{"compound": "clean (-111) facet of m-HfO2", "system": "ligand transfer O* + CCl4 → O-CCl3* + Cl*, which hands Cl to a top Hf atom (originally bonded to 6 O), 1.31 nm² slab cell", "method": "r2SCAN+rVV10", "remark": "not checked against measurements; the ligand ends on another atom", "energy of the product relative to the separated reactants [eV]": -3.32}
{"compound": "OH-terminated amorphous SiO2 (4.1 OH nm⁻²)", "system": "band of the C-H stretch of CH3 bonded to N (the higher in wavenumber of 2 such; 3 modes per cell) at the reacting site after the step O-H* + SiMe2(NMe2)2 → O-SiMe(NMe2)2* + CH4, 1.5 nm² per periodic cell", "method": "r2SCAN+rVV10", "remark": "not checked against measurements; one small patch, and a learned potential made the glass; the product may have lower forms", "infrared intensity per cell for polarization perpendicular to the surface [km/mol]": 24}
{"compound": "ordered Hf0.5Zr0.5O2", "space_group": "Pc", "system": "pair made of an O self-interstitial and a Si-for-Hf substitution (O_i–Si_Hf), ordered alloy, lowest-energy configuration for each charge state", "method": "HSE06 hybrid DFT", "remark": "not checked against measurements", "lowest eigenvalue of the elastic dipole tensor in charge state 0 (positive for lattice expansion) [eV]": -1.6, "intermediate principal elastic dipole component, charge 0 (sign convention: positive = expansive) [eV]": 5.2, "highest principal component of the elastic dipole tensor, P_max (charge state 0, positive for expansion of the host) [eV]": 14.2}
{"compound": "one Cu atom on free-standing pristine monolayer 1T-PtS2", "method": "HSE06+rVV10 on r2SCAN+rVV10 geometries", "remark": "not checked against measurements", "Eb for penetration through the sheet, from the landing site [eV]": 2.51}
{"compound": "a-TiO2 with a surface OH coverage of 4.1 per nm²", "system": "reaction O-H* + Hf(NMe2)4 → O-Hf(NMe2)3* + HNMe2 (Hf(NMe2)4 = tetrakis(dimethylamido)hafnium) at a full inhibitor layer of bis(dimethylamino)dimethylsilane (bound by SiMe2(NMe2)2 + H* → SiC4H12N* + C2H7N; 2.0 per nm²), in-plane cell area 1.46 nm²", "method": "optB88-vdW//r2SCAN+rVV10", "remark": "not checked against measurements; from a constrained structure, not a true saddle; one patch of a glass that a learned potential made; the true top may be higher", "ETS relative to the separated reactants [eV]": -0.48, "transition-state energy relative to the adsorbed state [eV]": 0.68, "inhibitor-induced shift in transition-state energy (inhibited minus uninhibited surface, each at its best site) [eV]": 1.69}
{"compound": "polar Pca2₁ HfO2 containing Sr on 3.12% of cation sites together with compensating O-site vacancies on 1.56% of O sites", "system": "(111) film, in-plane biaxial strain +1%, a single quasi-random Hf31SrO63 configuration", "method": "DFT-LDA", "remark": "not checked against measurements", "lattice constant a [angstrom]": 5.214, "unit-cell dimension along the b axis [angstrom]": 5.003, "c lattice parameter [angstrom]": 5.035}
{"compound": "Ru (0001), bare", "system": "inhibitor layer of trichloro(propyl)silane (bound by Si(nPr)Cl3 → SiC3H7Cl* + 2 Cl*), in-plane cell area 1.57 nm²", "method": "RPBE//r2SCAN+rVV10", "remark": "r2SCAN+rVV10 missed its lab check on layers' densities and losses; the first product reacted further", "mean reaction energy of the molecules added between 0 and 0.6 per nm² [eV]": -1.66, "mean reaction energy of the molecules added between 0.6 and 1.3 per nm² [eV]": -1.52, "mean reaction energy of the molecules added between 1.3 and 1.9 per nm² [eV]": -0.54}
{"compound": "Si(111) surface with each topmost Si atom bonded to one H atom", "system": "etch step (*Si)SiHCl2 + H2O(g) → *SiH + SiHCl2(OH)(g) (H2O breaking the last Si-Si back bond), A_cell = 1.15 nm²", "method": "transition-state theory on HSE06-D3(BJ)//r2SCAN+rVV10 with a CCSD(T) cluster correction", "remark": "r2SCAN+rVV10 missed its lab check on barriers", "log10 of the rate of passage through the TS in s⁻¹ per free site from the gas-phase reactant at 1 Torr and 25 °C": -23.2, "log10 of the rate of passage through the TS in s⁻¹ per free site from the gas-phase reactant at 1 Torr and 250 °C": -12.3, "log10 of the rate of passage through the TS in s⁻¹ per free site from the gas-phase reactant at 1 Torr and 600 °C": -6.3, "log10(k/s⁻¹) for barrier crossing from the adsorbed state at 25 °C": -17.0}
{"compound": "AlN(0001) slab in which three of every four top aluminum atoms carry NH2 and the fourth carries NH3", "system": "reaction N-H* + Mo(NtBu)2(NMe2)2 → N-Mo(NtBu)2(NMe2)* + HNMe2 (Mo(NtBu)2(NMe2)2 = bis(tert-butylimido)bis(dimethylamido)molybdenum), A = 1.00 nm², P = 10 Pa", "method": "transition-state theory on ωB97M-V//r2SCAN+rVV10", "remark": "r2SCAN+rVV10 missed its lab check on sticking probabilities; a lower path may exist; crowded by its periodic images; the polar slab has an unscreened field", "common logarithm of the net per-site reaction rate in s⁻¹ at 150 °C, competition from other reactions ignored": -8.3, "common logarithm of the net per-site reaction rate in s⁻¹ at 250 °C, competition from other reactions ignored": -7.9, "common logarithm of the net per-site reaction rate in s⁻¹ at 350 °C, competition from other reactions ignored": -7.6, "common logarithm of the net per-site reaction rate in s⁻¹ at 450 °C, competition from other reactions ignored": -7.4}
{"compound": "low-density amorphous InGaZnO4 (5.24 g/cm³)", "system": "O atom (neighbours Zn at 1.89 Å (which has 4 O), In at 2.02 Å (5 O), In at 2.09 Å (5 O)), pristine structure from quench run 3, 1 eV line broadening, absolute energy scale set by the measured peak of ZnO", "method": "r2SCAN with a full core hole", "remark": "such values missed their lab check; a learned potential made the glass", "oxygen K-edge XAS onset (0.25 Mb cross-section threshold) [eV]": 531.20, "spectral centroid Ec of the oxygen K-edge absorption in the range 528 to 548 eV [eV]": 538.46, "photon energy of the 1st of 4 absorption maxima at the oxygen K edge [eV]": 533.0, "hν at the 2nd of 4 O K-edge absorption maxima [eV]": 537.5, "energy of the 3rd of 4 peaks in the O K-edge XAS spectrum [eV]": 542.3, "oxygen K-edge absorption peak energy (4th of 4 peaks) [eV]": 547.0}
{"compound": "an O vacancy holding one H in amorphous Ga-Zn oxide (Ga:Zn = 1:5)", "system": "charge -1, with H bonded to Zn at 1.56 Å, Zn at 1.74 Å, and 2.72 Å from the nearest O", "method": "r2SCAN meta-GGA", "remark": "a learned potential made the glass; this method's wavenumbers just missed their lab check", "highest harmonic vibrational frequency of H [cm⁻¹]": 1776, "QTAIM charge of H [e]": -0.41}
{"compound": "the gas-phase dissociation Ge(SiH3)2⁺ → Ge(SiH3) + SiH3⁺", "method": "ωB97M-V//ωB97X-D3(BJ)", "remark": "not checked against measurements", "E_diss at 0 K [eV]": 2.71}
{"compound": "hydroxylated MgO(111), with 13.1 bridging OH per nm²", "system": "band of the bend of OH bonded to three Mg (the lower in wavenumber of 2 such; 2 modes per cell) at the reacting site after the step O-H* + HfCl4 → O-HfCl3* + HCl, 0.9 nm² per periodic cell", "method": "DFT (PBEsol)", "remark": "such values missed their lab check in r2SCAN+rVV10; the product may have lower forms; less sure, as it couples to atoms that were held", "harmonic freq. (intensity-weighted avg.) [cm⁻¹]": 695}
{"compound": "bare W(110)", "system": "reaction Hf(OiPr)4 → Hf(OiPr)3* + OiPr* (Hf(OiPr)4 = tetraisopropoxohafnium) at a full inhibitor layer of butanethiol (bound by BuSH → C4H9* + S* + ½ H2; 2.7 per nm²), 1.48 nm² cell", "method": "r2SCAN+rVV10", "remark": "an unconfirmed saddle; the inhibitors move aside, over an unknown barrier", "dTS(Hf–O), reacting atoms [angstrom]": 3.15, "dTS(Hf–W), reacting atoms [angstrom]": 4.13, "dTS(O–W), reacting atoms [angstrom]": 1.99}
{"compound": "Sm-substituted Pbca Hf0.5Zr0.5O2 (antipolar orthorhombic), Sm/(all cations) = 18.8%, compensating O vacancy site fraction = 4.69%", "system": "fully relaxed, single Hf13Zr13Sm6O61 SQS", "method": "r2SCAN+rVV10", "remark": "the antipolar phase is strongly distorted", "effective number of nearest neighbors of Sm": 7.0, "average length of bonds to Sm [angstrom]": 2.356, "effective number of nearest neighbors of Hf": 6.5, "average length of bonds to Hf [angstrom]": 2.130, "effective number of nearest neighbors of Zr": 6.5, "average length of bonds to Zr [angstrom]": 2.142}
{"compound": "the gas-phase reaction SiH2(NHtBu)2 → Si(NHtBu)2 + H2", "method": "PBE0-D3(BJ)", "magnitude of the imaginary frequency at the transition state [cm⁻¹]": 1135, "shortest Si-H distance in the transition state (breaking bond) [Å]": 1.527, "longest Si-H distance in the transition state (breaking bond) [Å]": 1.709, "d(H-H) of the forming bond in the transition state [angstrom]": 1.093}
{"compound": "zinc-blende Si0.5Ge0.5", "space_group": "F-43m", "system": "N-for-Si substitution (NSi), an ordered alloy, charge 0, spin 1/2, about Td symmetry, nucleus: Ge with 1 N at 2.13 Å and 3 Si at 2.44 Å, with the most spin, mean of 4 alike", "method": "HSE06 hybrid DFT", "Voronoi spin population of the atom [electrons]": 0.096, "integrated s spin density inside the atomic PAW sphere [electrons]": 0.011, "integrated p spin density inside the atomic PAW sphere [electrons]": 0.035, "d contribution to the site's PAW-sphere spin magnetisation [electrons]": 0.002}
{"compound": "Ir(111), with a quarter layer of O in fcc hollows (2×2), after adsorbing 15.7 Cl per nm²", "system": "removal of one surface atom as IrCl3(g), 1.02 nm² slab cell", "method": "r2SCAN+rVV10", "remark": "not checked against measurements; a rebuilt layer, which a real surface needn't reach; an upper bound; r2SCAN+rVV10's magnetism here may be an artefact", "removal energy at the easiest site found, with any ligands taken from the surface [eV]": 2.83}
{"compound": "Mo(110), with half a layer of O in threefold hollows (2×1)", "system": "etch step *Mo + *OH + HF(g) → *Mo-F + H2O(g) (HF turning OH into H2O; once the site has reacted with 1 HF), 1.12 nm² cell", "method": "r2SCAN+rVV10", "remark": "not checked against measurements; a better way to the gas may need less", "desorption energy of the volatile product [eV]": 0.85}
{"compound": "cleavage of the Si–Si bond in the Si cluster model SiHF2-SiH3 by aqueous HF2⁻", "system": "extra explicit waters: 3, etchant: 1 M, mechanism: associative", "method": "ωB97M-V/SMD//B3LYP-D4", "remark": "this method missed its lab check", "ΔG(INT3) vs. separated reactants (bond broken, new group on the center, 25 °C) [kJ mol⁻¹]": 21.1, "Gibbs free energy change from the separated reactants to the product complex at 25 °C [kJ mol⁻¹]": -149.9}
{"compound": "polar orthorhombic (Pca21) ZrO2 with Ti on 6.25% of the cation sites", "system": "film constrained in plane to the (001) net of the polar phase, biaxially strained by +2%, own lowest-energy orientation, alloy modeled by one Zr30Ti2O64 SQS", "method": "r2SCAN+rVV10", "mean qB(Ti) [e]": 2.35, "mean qB(Zr) [e]": 2.69, "mean qB(O) [e]": -1.33}
{"compound": "the first transition state in the aqueous cleavage of the B-O bond of B(OH)2-OSi(OH)3 (a cluster model of borosilicate glass) by HF", "system": "3 further explicit waters, etchant at 1 mol/L, associative path; at this point: B-F forms and H transfer", "method": "ωB97M-V/SMD//B3LYP-D4", "bond order (Wiberg) of the B–O linkage to the departing fragment": 0.89, "net atomic charge of the boron centre from intrinsic atomic orbitals [e]": 0.95, "charge of the departing O atom in the intrinsic atomic orbital basis [e]": -0.88, "bond order (Wiberg) of the nascent B–F bond": 0.27}
{"compound": "anatase-phase TiO2 with 2 La substituted for Ti and 1 O atom removed in a cell of 12 formula units", "system": "lowest-energy config. found, stress σ = 0, s.g. P1, ideal anatase axes a ≤ b", "method": "DFT-LDA", "remark": "not checked against measurements; the anatase cell is partly reconstructed; includes local shifts around the defects", "average a-axis polar displacement of titanium atoms [angstrom]": 0.034, "mean polar off-centring of titanium along the b axis [angstrom]": 0.026, "site-averaged Ti polar displacement δc [angstrom]": 0.009, "ionic polarisation using formal charges [μC/cm2]": 12.7}
{"compound": "GaN:Se (P6₃mc) with [Se] = 9.2×10²⁰ cm⁻³ (2.08% of N sites)", "system": "periodic dopants in the neutral charge state, lattice vectors of the r2SCAN-relaxed undoped host, spin-orbit effects omitted", "method": "r2SCAN meta-GGA", "remark": "the same calculation in HSE06 missed its lab check", "rigid-band blue shift of the absorption edge of the undoped host at the same electron density [eV]": 1.330, "optical effective mass for the same electron doping modeled by a rigid Fermi-level shift in the undoped host [mₑ]": 0.420, "unscreened intraband plasma energy ħω_p of the dopant-free host with the Fermi level rigidly shifted to the same electron density [eV]": 1.73}
{"compound": "a free-standing (110) film of 8 cation layers cut from cubic (fluorite, Fm-3m) CeO2", "system": "at -2% biaxial strain, bare", "method": "HSE06 on r2SCAN+rVV10 geometries", "remark": "this method missed its lab check; the k-mesh can miss a band edge", "ionisation potential from the bulk valence band maximum averaged over the two faces [eV]": 6.01}
{"compound": "bare (0001) face of beta-Si3N4", "system": "Si atom (in C4H11NSi; bonded to 2 C and N, and to N of the surface) of reacted SiMe3(NMe2) (split into C4H11NSi (on N and Si), H (on N) and CH3 (on Si)), surface concentration Γ = 0.67 nm⁻²", "method": "PBEsol ΔSCF on r2SCAN+rVV10 geometries", "remark": "not checked against measurements; the surface is metastable, as it has a lower form; other products may be lower", "Si 2p3/2 CLS (reference: Si bonded to N and 3 C in SiMe3(NMe2) vapor) [eV]": 1.85}
{"compound": "TiCl6²⁻ (aq)", "system": "octahedral, spin multiplicity 1", "method": "ωB97M-V/SMD//B3LYP-D4 with no outer waters", "Ti IAO atomic charge [e]": 1.00, "mean IAO charge of the coordinated chlorine atoms [e]": -0.50}
{"compound": "hydrogenated a-SiCN containing 39 atom % H (Si36N22C28H54 supercell)", "system": "reaction Si-H + NH3 → Si-NH2 + H2 of one molecule with one Si-H bond, attack at Si bearing 2 H, 1 N and 1 C, leaving H attached to 1 Si, at one 1.5 Å bond selected for a low-energy TS", "method": "r2SCAN+rVV10", "remark": "the glass is a bond-switching model; the highest of 2 saddles", "ZPE correction to the barrier measured from the separated reactants (free gas and empty glass) [eV]": 0.05}
{"compound": "Si2N2O (amorphous)", "system": "reaction Si-N + HF → Si-F + H-N of one molecule with one Si-N bond, single typical site: bond length 1.75 Å, Si under attack with 4 N neighbors, departing N with 3 Si neighbors and angles to the bond of 109° and 121°", "method": "transition-state theory on r2SCAN+rVV10", "remark": "not checked against measurements; a learned potential made the glass; may be several orders of magnitude too high; the attacked bond doesn't fully break; no tunnelling or back reaction", "log10 of the reaction rate constant k in s⁻¹ at 25 °C, starting from the molecular precursor state beside the bond": -18.7, "log10 of the rate in s⁻¹, normalized per bond, at the equilibrium gas loading for 1 bar and 25 °C": -19.3}
{"compound": "hydroxylated α-Al2O3(0001), with 15.3 bridging OH per nm²", "system": "band of the bend of CH bonded to two C (mixed with the C-C stretch of CH bonded to two C; bend of OH bonded to two Al and Hf; the 2nd highest in wavenumber of 7 such; one mode per cell) at the reacting site after the step O-H* + Hf(MeCp)2Me(OMe) → O-Hf(MeCp)2(OMe)* + CH4, 1.4 nm² cell", "method": "rev-vdW-DF2", "remark": "not checked against measurements; the product may have lower forms", "infrared intensity per cell for polarization perpendicular to the surface [km/mol]": 17}
{"compound": "interstitial S in the Rh(111) subsurface", "system": "areal sulfur concentration 1.8 nm⁻², lowest-energy configuration with the atom in the first 2.15 Å below the surface", "method": "RPBE on rescaled rev-vdW-DF2 geometries", "remark": "the same calculation in rev-vdW-DF2 missed its lab check on pure metals; a host atom moved far off its site", "E_abs (S reference: H2S(g) − H2(g), exothermic if < 0) [eV]": 0.43, "energy referenced to sulfur adsorbed on the surface [eV]": 2.32}
{"compound": "GaN(0001) with an overlayer of Al2O3", "system": "O atom (bonded to 3 Al at 1.74 to 1.88 Å; 2.7 Å from the defect's centre; 2.9 Å into the amorphous Al2O3 from the interface at the Ga face (0001) of GaN) at an O vacancy (charge 0; 4.8 Å into the amorphous Al2O3 from the interface at the Ga face (0001) of GaN) in a stack", "method": "HSE06 hybrid DFT", "remark": "one small model of the interface; the glass has partly ordered", "IAO-derived net atomic charge q(O) in the ground state [e]": -0.91}